Computed values

According to LAK, Mo3AsP2 [R32] (remark: doubtful: it includes the strain energy of another functional's geometry) has a formation energy referenced to the P-6m2 phases of MoP and MoAs of 20.82 meV/atom.
At the WC level, Mo3As2P [P-62c] (remark: doubtful: it includes the strain energy of another functional's geometry) shows a formation energy referenced to the P-6m2 phases of MoP and MoAs of 19.47 meV/atom.